Computed values

PET-OMAD-S (machine-learned potential) gives La₃Te₂S [No. 139] (remark: doubtful: the cell and its end members may not have kept one structure) a formation energy referenced to the Fm3̄m phases of LaTe and LaS of 40.02 meV per atom.